Simulation summary

1. third transition state in the aqueous cleavage of the Ge-Ge bond of Ge(OH)F2-GeH3 (a cluster model of germanium) by water, 3 further explicit waters, in pure water, associative path; at this point: H transfer: B3LYP-D4/C-PCM Ge-Ge distance (bond to the leaving group) 4.402 Å, magnitude of the imaginary frequency 801 cm-1
2. first intermediate in the aqueous cleavage of the Ge-Ge bond of GeH2(OH)-GeH3 (a cluster model of germanium) by NH2O⁻, 3 further explicit waters, etchant at 1 mol/L, associative path; at this point: adduct: B3LYP-D4/C-PCM Ge-Ge distance (bond to the leaving group) 2.440 Å